Computed values

formula  symmetry  system  theory  remark  result
rhombohedral HfZr3VO10  R3m  -  SevenNet-0 (machine-learned potential)  -  shear modulus (Hill average) 86.60 GPa; Young's modulus (Hill average) 230.1 GPa; elastic constant C11 341.4 GPa; elastic constant C12 162.2 GPa; elastic constant C13 178.0 GPa; elastic constant C33 293.0 GPa
triclinic V2WO8  P1  75% unlike-species pairs, P1 ordering  PET-OMat-S (machine-learned potential)  -  shear modulus (Hill average) 45.51 GPa; Young's modulus (Hill average) 113.9 GPa; highest zone-centre vibration of the computed cell 998.5 cm⁻¹; energy relative to the Cm order with 20% unlike pairs 19.28 meV/atom; Poisson's ratio (Hill average) 0.251; longitudinal speed of sound in a polycrystal 5.400 km/s
cubic CaTiIrAl  F-43m  -  N12  -  shear modulus (Hill average) 51.79 GPa; Young's modulus (Hill average) 136.6 GPa; elastic constant C11 192.3 GPa; elastic constant C12 92.18 GPa; elastic constant C44 53.00 GPa
orthorhombic C5H3At2N  Fmm2  -  rVV10  -  shear modulus (Hill average) 5.51 GPa; Young's modulus (Hill average) 14.71 GPa; Poisson's ratio (Hill average) 0.336
monoclinic SrCaIr2O6  C2/m  -  DFT-PBEsol  doubtful  shear modulus (Hill average) 77.31 GPa; Young's modulus (Hill average) 201.9 GPa; Poisson's ratio (Hill average) 0.306; longitudinal speed of sound in a polycrystal 5.630 km/s; transverse speed of sound in a polycrystal 2.979 km/s; elastic Debye temperature 438.0 K
cubic Sc2GeS4  Fd-3m  same cell size and shape as Sc2GeSe4  DFT-PBEsol  -  shear modulus (Hill average) 11.44 GPa; Young's modulus (Hill average) 31.14 GPa; elastic constant C11 60.85 GPa; elastic constant C12 25.74 GPa; elastic constant C44 8.53 GPa
tetragonal CuAlS2  P42/m  -  DFT-HSE06  doubtful: the cell may not be fully relaxed  shear modulus (Hill average) 6.22 GPa; Young's modulus (Hill average) 9.86 GPa; elastic constant C11 14.59 GPa; elastic constant C12 -2.82 GPa; elastic constant C13 -9.94 GPa; elastic constant C33 39.51 GPa
tetragonal Sn4CdTe5  I4  -  PET-OMAD-S (machine-learned potential)  -  shear modulus (Hill average) 20.24 GPa; Young's modulus (Hill average) 52.41 GPa; elastic constant C11 92.47 GPa; elastic constant C12 28.44 GPa; elastic constant C13 7.87 GPa; elastic constant C33 109.2 GPa